DFT results

electron-attachment-induced cleavage of vapor-phase InHCl2 into neutral InHCl and the atomic chlorine anion by B2GP-PLYP-D3(BJ)//ωB97X-D3(BJ) (remark: not checked against measurements) => thermochemical threshold energy at 0 K 0.35 eV
gas-phase dissociative electron attachment e⁻ + IrMe3 → IrMe2 + CH3⁻ by r²SCAN-D4//ωB97X-D3(BJ) (remark: not checked against measurements) => thermochemical threshold energy at 0 K 2.77 eV